r2SCAN+rVV10 and r2SCAN gives Tl2CdSnTe4 (space group I-42m) a strongest infrared line of 133 cm-1, a strongest infrared line's intensity of 380 km/mol, a total infrared intensity of 1172 km/mol and a highest polar longitudinal frequency of 194 cm-1.

r2SCAN+rVV10 and r2SCAN predicts that SnCuLa3Se7 (space group P63) has a strongest infrared line of 157 cm-1, a strongest infrared line's intensity of 942 km/mol, a total infrared intensity of 2884 km/mol and a highest polar longitudinal frequency of 269 cm-1.

r2SCAN meta-GGA gives CsP4N7 (space group Pnma) a strongest infrared line of 1176 cm-1, a strongest infrared line's intensity of 4354 km/mol, a total infrared intensity of 18455 km/mol and a highest polar longitudinal frequency of 1373 cm-1.

PBEsol+U predicts that Cu5MnF12 (space group C2/m) has a strongest infrared line of 472 cm-1, a strongest infrared line's intensity of 1190 km/mol, a total infrared intensity of 4177 km/mol and a highest polar longitudinal frequency of 569 cm-1.